Computed values

DFT-r2SCAN run on Pd6Au2In in C2/m finished: ΔE_f = -0.26 eV per atom
DFT-r2SCAN run on Mg3Au4 in R-3 finished: ΔE_f = -0.55 eV per atom
r2SCAN+rVV10 run on AgI6Na2Sc in R3 finished: ΔE_f = -1.18 eV per atom
DFT-r2SCAN run on CaIrPtAl2 in P4/nmm finished: ΔE_f = -1.00 eV per atom
DFT-r2SCAN run on Au2CaIn5 in Immm finished: ΔE_f = -0.38 eV per atom
r2SCAN+rVV10 run on C6N6O3 in P21 finished: ΔE_f = 0.30 eV per atom
DFT-r2SCAN run on Rb2PdF4 in P4/mmm finished: ΔE_f = -2.38 eV per atom
DFT-r2SCAN run on CuSiTi in P-62m finished: ΔE_f = -0.55 eV per atom
DFT-r2SCAN run on Cr2Rh3 in I4/mmm finished: ΔE_f = -0.13 eV per atom
DFT-r2SCAN run on BaCo4Ge6 in I-42m finished: ΔE_f = -0.09 eV per atom
DFT-r2SCAN run on F8Li2NpY in I-4 finished: ΔE_f = -3.93 eV per atom
DFT-r2SCAN run on Au2Mg8Rh in C2/m finished: ΔE_f = -0.40 eV per atom
DFT-r2SCAN run on IrIn8Bi2 in P-1 finished: ΔE_f = -0.07 eV per atom
DFT-r2SCAN run on V8Ga4CN3 in P-3m1 finished: ΔE_f = -0.79 eV per atom
DFT-r2SCAN run on Ca2Ge4NiZn3 in P-4m2 finished: ΔE_f = -0.38 eV per atom
DFT-r2SCAN run on CeAuSn in P63mc finished: ΔE_f = -0.90 eV per atom
r2SCAN+rVV10 run on Rb2SSeZn in P21/m finished: ΔE_f = -1.13 eV per atom
r2SCAN+U run on Cl6CuMnTl2 in I4/m finished: ΔE_f = -1.20 eV per atom
DFT-r2SCAN run on Ce2Pd9Sb3 in Cmcm finished: ΔE_f = -0.74 eV per atom
r2SCAN+rVV10 run on ClF in P21/c finished: ΔE_f = -0.49 eV per atom
r2SCAN+rVV10 run on Ba2F2GeTe2 in P-4m2 finished: ΔE_f = -2.36 eV per atom
DFT-r2SCAN run on CuO5RhSr2 in Cmc21 finished: ΔE_f = -1.82 eV per atom
r2SCAN+rVV10 run on Rb3Ag2HgBr9 in P-3m1 finished: ΔE_f = -1.06 eV per atom
r2SCAN+rVV10 run on C6H6N2O in P21/c finished: ΔE_f = -0.19 eV per atom
r2SCAN+rVV10 run on K2LaPrS4 in P2/m finished: ΔE_f = -2.17 eV per atom
DFT-r2SCAN run on NiP2Ti2 in P63/mmc finished: ΔE_f = -1.15 eV per atom
DFT-r2SCAN run on MoNpO6Tl in P-31c finished: ΔE_f = -2.29 eV per atom
DFT-r2SCAN run on BiMg3Rh in Pm finished: ΔE_f = -0.25 eV per atom
DFT-r2SCAN run on Au4SbSn in F-43m finished: ΔE_f = 0.09 eV per atom
DFT-r2SCAN run on Cl2Gd2O7Ta2 in C2/m finished: ΔE_f = -3.26 eV per atom
DFT-r2SCAN run on Ca2Cu3AuAs4 in P-4m2 finished: ΔE_f = -0.54 eV per atom
DFT-r2SCAN run on LaAg4Sn2 in P42/mnm finished: ΔE_f = -0.30 eV per atom